We ran r²SCAN ΔSCF on r²SCAN+rVV10 geometries on a surface Ir atom (bonded to O and 9 Ir, and to C of the adsorbate; 1.0 Å below the adsorbate-free surface's top heavy atom) beside intact adsorbed CoCp(CO)2 on Ir(111), with a quarter layer of O in fcc hollows (2×2) (coverage 0.98 per nm²) (remark: its lab check passed, but had no case like this; at best metastable, as a reacted form is lower; a bond of the surface opens) and found that its E_B(Ir 4f7/2) (E_F = 0, calibrated to one experimental line) is 61.07 eV, its Ir 4f7/2 core-level shift with respect to the substrate line is 0.26 eV, its initial-state Ir 4f7/2 chemical shift referenced to the substrate signal is 0.08 eV and its final-state (screening) contribution to the Ir 4f7/2 binding energy shift from the substrate line is 0.18 eV.